Calculated properties

| compound | space group | case | functional | remark | average distance from the Ga site to its first coordination shell [Å] |
|---|---|---|---|---|---|
| Ga4AlN3As2 | Cm | - | r²SCAN | - | 2.020 |
| Ga2O3 (gallia) | C2/m | - | r²SCAN | - | 2.228 |
| Ga4S2Se3Te | Pm | - | rev-vdW-DF2 | - | 2.537 |
| Ga5C3N | P6_3mc | constrained to the Al5C3N lattice | r²SCAN | doubtful: the result may have an error that comes from the set-up or the analysis | 1.957 |
| Ga4S3Se2Te | Cm | - | rev-vdW-DF2 | - | 2.542 |
| Ga3BN3P | Cm | constrained to the Al3BN3P lattice | r²SCAN | doubtful: the result may have an error that comes from the set-up or the analysis | 1.954 |
| AgCu2Ga5 | Cm | - | r²SCAN | - | 2.884 |
| Ga6NP3As2 | Pm | - | r²SCAN | - | 2.308 |
| MgCd2Sc6Ga3 | C2/m | - | r²SCAN | - | 3.128 |